Simulation summary

Zn3GaO4 (space group I-42m) by DFT (r2SCAN) -> formation enthalpy -1.56 eV atom⁻¹
Mg2ZnO3 (space group P-3m1) by hybrid DFT (HSE06) -> formation enthalpy -2.34 eV atom⁻¹
SrPt2As2 (space group P21/c) by r2SCAN+rVV10 -> formation enthalpy -0.85 eV atom⁻¹
ZnAl2Te4 (space group I-4) by DFT (r2SCAN) -> formation enthalpy -0.58 eV atom⁻¹
Ca2RhCu3 (space group R-3m) by DFT (r2SCAN) -> formation enthalpy -0.26 eV atom⁻¹
PbCrO(BO3) (space group Pnma) by r2SCAN+U -> formation enthalpy -2.25 eV atom⁻¹
Sc4Pd3Cu (space group P4/mmm) by DFT (r2SCAN) -> formation enthalpy -0.75 eV atom⁻¹
CuGePS (space group R3m) by r2SCANh -> formation enthalpy -0.31 eV atom⁻¹
Ga4SnSb2Te (space group I-4) by HSEsol -> formation enthalpy -0.20 eV atom⁻¹
Pb4InTe5 (space group I4/mmm) by r2SCAN+rVV10 -> formation enthalpy -0.45 eV atom⁻¹
NaSrCu (space group P-3m1) by DFT (r2SCAN) -> formation enthalpy -0.03 eV atom⁻¹
BaIn (space group Cmcm) by rev-vdW-DF2 -> formation enthalpy -0.44 eV atom⁻¹